{"formula": "amorphous mixed oxide of indium, gallium and zinc in the atomic proportions 1:1:2", "case": "nearest metal to an H on metal at an O vacancy holding one H (charge -1; with two electrons trapped on metals)", "xc": "LAK ΔSCF on r2SCAN geometries", "remark": "not checked against measurements; a learned potential made the glass; some sites may ionize in a larger cell; some sites include a lasting rearrangement of the glass; most sites are probably less stable than at charge +1", "scatter (1σ) of the core-level Zn 2p binding-energy shift (over 18 sites where that is Zn) [eV]": 0.34}
{"formula": "amorphous mixed oxide of indium, gallium and zinc in the atomic proportions 5:1:3", "case": "nearest metal to an H on metal at an O vacancy holding one H (charge +1)", "xc": "LAK ΔSCF on r2SCAN geometries", "remark": "not checked against measurements; a learned potential made the glass; some sites include a lasting rearrangement of the glass", "scatter (1σ) of the core-level Zn 2p binding-energy shift (over 6 sites where that is Zn) [eV]": 0.22}